formula  space group  system  functional  result
RuPbO₄  Cmmm  external pressure of 8 GPa  PBE  electronic density of states near the Fermi level (within about 0.4 eV) 0.348 states/eV per atom; maximum site-projected spin moment 1.323 Bohr magnetons
Mo₃Ta₂ZrC₆  P2/m  +2.4% biaxial (001) strain at constant perpendicular cell length  PBE  electronic density of states near the Fermi level (within about 0.4 eV) 0.436 states/eV per atom
WGeSi  Ibam  -1.2% uniaxial strain parallel to [010]  r²SCAN  electronic density of states near the Fermi level (within about 0.4 eV) 0.157 states/eV per atom; strain-induced change in total energy 2.912 meV per atom; tension-positive uniaxial stress -5.366 GPa
VSi5C6  P-4m2  -  r²SCAN  electronic density of states near the Fermi level (within about 0.4 eV) 0.191 states/eV per atom